GGA-PBEsol gives ScGaN2 (R-3m) (-1% biaxial strain in the (0001) plane) a strain along the (0001) plane normal of 0.485 %.

PBE+D3(BJ) gives 1T-SnS2 (-3% (0001) biaxial strain) a strain along the (0001) plane normal of 2.401 %.

GGA-PBEsol predicts that A-type La2O3 (+2.4% (0001) biaxial strain) has a strain along the (0001) plane normal of -3.147 %.

GGA-PBEsol predicts that shandite-type Ni3Sn2S2 (R-3m) (-0.75% (0001) biaxial strain) has a strain along the (0001) plane normal of 0.499 %.

GGA-PBEsol predicts that alpha-AlF3 (R-3c) (+1.5% biaxial strain in the (0001) plane) has a strain along the (0001) plane normal of -0.467 %.

GGA-PBEsol gives TiSi2C3 (P3m1) (-1.5% (0001) biaxial strain) a strain along the (0001) plane normal of 0.661 %.

GGA-PBEsol gives CaCN2 (R-3m) (+0.75% biaxial strain in the (0001) plane) a strain along the (0001) plane normal of -0.401 %.

GGA-PBEsol predicts that AlB2-type YB2 (-2.4% (0001) biaxial strain) has a strain along the (0001) plane normal of 1.228 %.